{"formula": "AlN", "case": "substitutional mercury impurity at the aluminum site (Hg_{Al}), charge +1, spin 1, about Cs symmetry, nucleus: Al with 4 N at 1.87 to 1.90 Å, 3.84 Å from the atom with the most spin, mean of 2 alike", "xc": "r2SCAN on HSE06 geometries", "quadrupole coupling eQVzz/h of ²⁷Al [MHz]": -2.89, "net spin on the atom (in its Voronoi cell) [electrons]": 0.004}
{"formula": "alpha-Al2O3", "sg": "R-3c", "case": "Hf on Al's site next to Mg on Al's site, charge +1, spin 1/2, about C1 symmetry, nucleus: Al with 6 O at 1.85 to 1.96 Å, 1.94 Å from the atom with the most spin", "xc": "DD-PBE0 on HSE06 geometries", "quadrupole coupling eQVzz/h of ²⁷Al [MHz]": 4.33, "net spin on the atom (in its Voronoi cell) [electrons]": -0.005}